Computed values

Task: estimate the LAK on r2SCAN geometries result for an O atom (bonded to 4 Zn; 3.37 Å from the defect) at an O vacancy with one H 3.9 Å away (charge -1; as H on metal; the missing O was bonded to 4 Zn; the metals nearest to the vacant site are Zn at 1.6 Å, Zn at 1.8 Å, Zn at 1.9 Å, Zn at 2.1 Å and Zn at 2.9 Å) in amorphous oxide of Ga and Zn in the atomic ratio 1:2 (remark: such values missed their lab check; a learned potential made the glass; it may ionize in a larger cell; metals trap two of the electrons, and in HSE06 such forms are almost never as stable as charge +1).
Answer: ¹⁷O quadrupole coupling C_Q (eQV_zz/h) -2.44 MHz

Q: What does PBEsol on r2SCAN+rVV10 geometries give for a free-standing (-111) film of 6 cation layers cut from monoclinic (P21/c) Hf0.5Zr0.5O2 (Hf and Zr in alternate planes, with 2 H2O taken up on each face, doped with 2 Gd for Hf and 1 O vacancy per 44 Å² cell, dopants in the second cation layer at the face with the higher vacuum level before doping) (remark: not checked against measurements)?
A: The ΔE_sol (host + bixbyite Gd2O3 → doped host + monoclinic HfO2) is 0.411 eV per Gd.

Task: estimate the CCSD(T)//ωB97X-D3(BJ) result for the gas-phase dissociative electron attachment e⁻ + ZrF3(NMe2) → ZrF3 + NMe2⁻ (remark: not checked against measurements).
Answer: thermodynamic energy threshold E_thr at 0 K 3.45 eV

Q: What does PBEsol ΔSCF on r2SCAN+rVV10 geometries give for a C atom (bonded to O and 2 C; one of 2 alike) of intact adsorbed acetylacetone (enol) on hydroxylated m-HfO2(-111) surface with terminal OH, bridging OH and H2O coverages of 2.3, 2.3 and 2.3 nm⁻² (areal coverage of 0.76 per square nanometer) (remark: its lab check passed, but had no case like this; at best metastable, as a reacted form is lower; less sure, as electrons probably drifted into a level that the hole pulls down)?
A: The E_B(C 1s) (adsorbate-free surface E_vac = 0, calibrated to one experimental line) is 292.68 eV.

Q: What does r2SCAN+rVV10//rev-vdW-DF2 give for the decomposition of SiH2I2* to SiHI2* + H* over Ni/Si-terminated NiSi(111) in the presence of preadsorbed atomic iodine (5.2 atoms/nm²) (simulation cell of 1.16 nm² in the surface plane) (remark: not checked against measurements; it may split as it lands; the layer rearranges into a higher form than its reference, and a lower one may exist; an adsorbed state may be short-lived)?
A: The ΔE of reaction with adsorbates at infinite separation is 0.02 eV.

Q: What does DFT-LDA give for a bilayer of GaSe-type GaInS2 (S-In-Ga-S from the bottom) on HfSe2 sliding from AbC AbbA to AbC BccB stacking (stacking notation starts at the bottom, capitals mark anions, common in-plane lattice imposed on the layers) (remark: not checked against measurements; the LDA lacks long-range dispersion)?
A: The interlayer binding energy (in AbC AbbA stacking) is 11.48 meV/Å².

Task: estimate the r2SCAN meta-GGA result for Mg at the Ga position next to a Ga-site vacancy in zinc blende GaP (charge -2, atom: Mg with 4 P at 2.47 to 2.69 Å, part of the defect).
Answer: net Bader charge on Mg in the ground state 1.56 e

Task: estimate the PBEsol on rescaled r2SCAN geometries result for a substrate-free layer, 0.22 nm thick, parallel to the (100) plane of tantalum carbide TaC (space group No. 225) (1-atomic-layer slab).
Answer: density of states at the Fermi level 0.600 states/(eV atom)

Task: estimate the LAK on r2SCAN geometries result for an O atom (bonded to 3 Zn; 3.33 Å from the defect) at an O vacancy holding one H (charge -1; as H on metal; the missing O was bonded to 3 In and 1 Zn; nearest metals In at 2.2 Å, In at 2.2 Å, Zn at 2.3 Å, In at 2.3 Å and In at 3.1 Å) in amorphous oxide of In and Zn in the atomic ratio 1:2 (remark: such values missed their lab check; a learned potential made the glass; it may ionize in a larger cell; metals trap two of the electrons, and in HSE06 such forms are almost never as stable as charge +1).
Answer: ¹⁷O quadrupole coupling C_Q (eQV_zz/h) 4.50 MHz

Task: estimate the r2SCAN molecular dynamics result for one impact of a neutral 25 eV Ar atom on (100) face of Si0.5Ge0.5 with a dimer reconstruction of 2×1 periodicity and one chemisorbed hydrogen per dimer atom (vertical incidence, aimed 0.1 Å from the highest Si, line passing 0.50 Å from an H at z = +1.4 Å and 0.10 Å from an Si at z = 0 (z up from the top), slab 0 K, depth below the host's top atom, negative above) (remark: one trajectory, not a mean).
Answer: potential energy gain after 446.6 fs 11.61 eV

Task: estimate the PBE0-D3(BJ)//ωB97X-D3(BJ) result for gaseous MnCp(CO)(PH3)⁺ (sextet, cation of: carbonyl(cyclopentadienyl)(phosphine)manganese) (remark: a ground state's spin is unsure).
Answer: electronic energy of the S = 3/2 state relative to the S = 5/2 state -0.01 eV

Q: What does r2SCAN molecular dynamics give for one impact of a neutral 5 eV F atom on amorphous SiO2 slab bearing 1.4 free OH groups per square nanometer (incident along the normal, aimed at a point 0.1 Å from the highest Si atom, on a line that passes 1.28 Å from O at the top and 1.96 Å from H 0.1 Å above the top, slab at 0 K, depths below the host's highest atom, negative above it) (remark: one trajectory, not a mean; a learned potential made the glass)?
A: The nearest-neighbor distance d_NN of the projectile at 1.3 fs is 2.87 Å, the nearest-neighbor distance d_NN of the projectile at 9.9 fs is 2.31 Å, the nearest-neighbor distance d_NN of the projectile at 18.5 fs is 1.82 Å, the nearest-neighbor distance d_NN of the projectile at 28 fs is 1.66 Å, the nearest-neighbor distance d_NN of the projectile at 34 fs is 1.43 Å and the nearest-neighbor distance d_NN of the projectile at 47.5 fs is 1.79 Å.

Q: What does r2SCAN with HSE06 band edges give for Bi at the Mg position in ordered Mg0.125Zn0.875Se (space group No. 216) (ordered alloy, under the most favorable growth conditions for the defect, Δμ_Bi = 0 eV and Δμ_Mg = -2.23 eV relative to the elemental phases) (remark: not checked against measurements)?
A: The formation energy at the VBM for charge state +1 is -0.03 eV and the defect formation energy with E_F halfway between the VBM and CBM is 1.22 eV.

Q: What does r2SCAN on HSE06 geometries give for Ta on Hf's site next to interstitial H in HfZrO4 (space group Pc) (polar orthorhombic phase, Hf and Zr in alternate (001) planes, charge -1, spin 1/2, about C1 symmetry, nucleus: O with 1 Hf at 2.09 Å, 1 H at 2.10 Å, 2 Zr at 2.10 to 2.43 Å and 1 Ta at 2.20 Å, 2.2 Å from the atom with the most spin) (remark: in a test radical the isotropic part was over 25% off the all-electron value)?
A: The ¹⁷O hyperfine coupling (A_xx + A_yy + A_zz)/3 is -3.89 MHz and the anisotropic ¹⁷O hyperfine coupling constant b (A∥ = a + 2b) is -4.00 MHz.

Task: estimate the HSE06 hybrid DFT result for interstitial Si near the interface of HfO2/SiO2 on Si(001) (2.6 Å into the amorphous SiO2 from interface 1, the upper (001) face of Si against SiO2, bonded to 2 O at charge +2, bonded to 1 O + 2 Si at charge -2) (remark: one site in one model; the defect moves or rebonds away from this site).
Answer: total spin magnetization in charge state -1 1 Bohr magnetons, shortest bond length of the Si atom, to O, charge state -1 1.635 Å, IAO-based partial atomic charge on Si at total charge -1 0.36 e and largest atomic Hirshfeld spin population, on Si, charge state -1 0.59 Bohr magnetons

Q: What does HSE06 hybrid DFT give for a regular (non-defect) O atom near the HfO2-on-Si(001) interface (0.1 Å into the amorphous HfO2 from interface 2, the lower (001) face of Si against HfO2, total charge +1, reaction: H in a bond of the channel → H on the interface's O) (remark: one path at one site in one model; an end point may not be fully relaxed; more than one step, with one saddle converged; not checked against measurements)?
A: The E_a (forward) is 1.44 eV.

Task: estimate the B3LYP-D4/C-PCM result for the Sn(OH)3-OSn(OH)3 cluster model of SnO2 at the third transition state of tin–oxygen bond scission by HF2⁻ in water (6 further explicit waters, etchant at 1 mol/L, a path on which the metal first binds the new group; at this point: H transfer).
Answer: Sn–O_LG distance (LG: leaving group) 2.281 Å and magnitude of the imaginary wavenumber 655 cm^-1

Task: estimate the r2SCAN meta-GGA result for an O atom (bonded to 2 In and 2 Ga; 3.66 Å from the defect) at an O vacancy (charge +2; the missing O was bonded to 1 In, 1 Ga and 1 Zn; nearest metals In at 2.1 Å, Ga at 2.4 Å, Zn at 2.7 Å, Ga at 3.6 Å and Ga at 3.7 Å) in a-InGaZnO4 obtained at a quenching rate of 3 K ps⁻¹ (remark: such values missed their lab check; a learned potential made the glass; includes a lasting rearrangement of the glass).
Answer: ¹⁷O quadrupole coupling C_Q (eQV_zz/h) 3.95 MHz and asymmetry parameter of the nuclear quadrupole interaction 0.47

Q: What does ωB97M-V/SMD//B3LYP-D4 with 12 explicit outer waters give for the formation of neutral [Ba(C2H4NO2)(OH)(H2O)6] plus H2O and H⁺ from the [Ba(C2H4NO2)(H2O)8]⁺ cation in water (ligand, in any protonation state: glycinate) (remark: this method missed its lab check; the method's mean absolute error on like measurements is 1.6 log units)?
A: The pK_a at 25 °C is 15.8 and the Δ_rG⦵(25 °C) is 89.9 kJ/mol.

Q: What does r2SCAN meta-GGA give for Ca at the Al position next to Zr at the Al position in 2H-AlN (ground-state structure at each charge state q) (remark: not checked against measurements)?
A: The lowest eigenvalue of the elastic dipole tensor in charge state +1, with the Fermi level at the VBM (positive for lattice expansion) is 24.2 eV, the median eigenvalue of P_ij for q = +1 and E_F = E_v (positive = lattice expansion) is 25.6 eV and the maximum principal elastic dipole, charge +1, E_F − E_VBM = 0 (positive for expansion) is 29.5 eV.

Task: estimate the r2SCAN meta-GGA result for a Ga atom (neighbours O at 1.82, 1.82, 1.90 and 1.95 Å; nearest metal Ga at 2.79 Å; 1.64 Å from the defect) at an O vacancy (charge +2; the missing O was bonded to 2 In, 1 Ga and 1 Zn; nearest metals Ga at 1.6 Å, Zn at 1.9 Å, In at 2.5 Å, In at 2.7 Å and In at 3.3 Å) in amorphous In-Ga-Zn oxide (In:Ga:Zn = 2:1:2) (remark: such values missed their lab check; a learned potential made the glass; includes a lasting rearrangement of the glass).
Answer: ⁷¹Ga quadrupole coupling constant (C_Q) -19.7 MHz and asymmetry parameter of the nuclear quadrupole interaction 0.78

Task: estimate the r2SCAN with HSE06 band edges result for Pd in an interstitial position in BN (space group No. 216) (remark: a lower state may be missing; an unsure finite-size correction; such peaks were too low in GaN).
Answer: free-to-bound emission peak (radiative electron capture, initial q = +2) 2.25 eV

Task: estimate the r2SCAN meta-GGA result for Cl at the C position in 4H-SiC (4H host, defect with net charge -1 on the hexagonal carbon lattice site).
Answer: Cl–Si distance to the 2 nearest Si neighbors 2.18 Å, Cl–Si stretching force constant for the 2 nearest Si neighbors 4.8 eV/Å², separation between chlorine and its 3rd closest neighbouring silicon atom 2.60 Å, Cl–Si bond-stretching force constant k (3rd closest Si atom) 0.7 eV/Å², Cl–Si distance (4th nearest Si atom) 2.65 Å and Cl–Si stretching force constant for the 4th nearest Si atom 1.2 eV/Å²

Q: What does DFT (PBEsol) give for w-ZnO with 4.17% Ce and 4.17% compensating vacancies on the cation sublattice (fully relaxed, single Zn44Ce2O48 SQS) (remark: not checked against measurements)?
A: The longitudinal bulk acoustic wave velocity along the c axis, open circuit is 6.12 km s⁻¹.

Task: estimate the r2SCAN meta-GGA result for the indium arsenide InAs (space group No. 216) (uniaxial strain ⊥ (110), zero transverse strain).
Answer: strain energy at 1.2% tensile strain 1.3 meV/atom, strain energy at 3% tensile strain 7.8 meV/atom, strain energy at 6% tensile strain 29.6 meV/atom, strain energy at 9% tensile strain 63.1 meV/atom, strain energy at 12% tensile strain 105.8 meV/atom and strain energy at 15% tensile strain 155.8 meV/atom

Task: estimate the r2SCAN meta-GGA result for Pca2₁ HfO2 with 6.25% Ba on cation sites, compensated by vacancies on 3.12% of O sites (coherently strained (111) film, +2% biaxial, disorder represented by one Hf30Ba2O62 quasirandom cell, single ferroelectric domain, 1-axis long, 3-axis parallel to the fluorite-referenced polarization) (remark: not checked against measurements; the polar phase is strongly distorted; functionals disagree widely).
Answer: 33 component of the piezoelectric stress tensor e -2.66 C m⁻²

Task: estimate the r2SCAN meta-GGA result for a Hf atom (bonded to 5 O at 1.97 to 2.30 Å and 1 B at 2.58 Å; bonded to the added B; 2.6 Å into the monoclinic HfO2(001) from the electrode's outer plane) at interstitial B (0.6 Å outside the electrode's outer plane) in a stack of monoclinic HfO2(001) sandwiched between Ti3AlC(001) electrodes (remark: one small model of the interface; the stack's own moments are left out).
Answer: Hf Bader charge (ground state) 2.41 e and number of electrons gained by the core-ionized atom in bands within ~1 eV of E_F 0.52

Q: What does BEEF-vdW on rev-vdW-DF2 geometries give for an ordered monolayer of the alcohol C12H26O (R-OH → RO* + H*, R = dodecyl, H* on a surface anion) on clean wurtzite ZnO(10-10) (3.98 molecules per square nanometre, with 2 in the computational cell) (remark: not checked against measurements; protons moved, so the layer isn't quite the equation's product)?
A: The SAM formation energy per molecule vs the unfunctionalized surface and gas-phase precursor (negative if exothermic) is -1.89 eV.

Task: estimate the transition-state theory on HSE06-D3(BJ)//r2SCAN+rVV10 result for the etch step (*Ge)SiI3 → *GeI + SiI2(g) (SiI2 leaving) on Ge(111), with one H on each top Ge atom (1.25 nm² cell) (remark: r2SCAN+rVV10 missed its lab check on barriers; the products lie above the transition state).
Answer: common logarithm of the barrier-crossing rate coefficient in s⁻¹ at 25 °C -11.9, common logarithm of the barrier-crossing rate coefficient in s⁻¹ at 250 °C -1.2 and common logarithm of the barrier-crossing rate coefficient in s⁻¹ at 600 °C 4.5

Q: What does optB88-vdW//rev-vdW-DF2 give for the reaction 1/2 [CoCl2]2(g) + 3 SiH3CH3(g) → CoSi2(s) + SiCl2(g) + 9/2 H2(g) + 3 CH3(g) (remark: this method missed its lab check, putting depositions too far uphill)?
A: The reaction energy from total electronic energies is 4.25 eV, the Δ_rG at 200 °C, p_i = 1 bar for every gas is 0.92 eV, the Δ_rG at 300 °C, p_i = 1 bar for every gas is 0.34 eV and the Δ_rG at 400 °C, p_i = 1 bar for every gas is -0.25 eV.

Task: estimate the r2SCAN+rVV10//rev-vdW-DF2 result for Al(CH3)Cl2* on Al-terminated D0₂₃ (tI16) ZrAl3(110) (remark: the same calculation in rev-vdW-DF2 missed its lab check on binding energies).
Answer: harmonic Gibbs free energy of adsorption at 10 Pa and 200 °C -0.74 eV, harmonic Gibbs free energy of adsorption at 10 Pa and 300 °C -0.48 eV and harmonic Gibbs free energy of adsorption at 10 Pa and 400 °C -0.22 eV

Q: What does ωB97M-V//r2SCAN+rVV10 give for the reaction AsH3(g) → AsH2* + H* (dissociative adsorption; AsH2 goes to the Ga atom and H to the As atom) at two bonded surface atoms (bare Ga and bare As) on clean In0.5Ga0.5As (110) facet (1.46 nm² slab cell) (remark: r2SCAN+rVV10 missed its lab check on barriers; one random arrangement of the alloy)?
A: The E_a (relative to the adsorbed state) is 1.49 eV, the apparent activation energy (TS relative to the separated reactants) is 0.85 eV and the activation energy for the back reaction is 1.12 eV.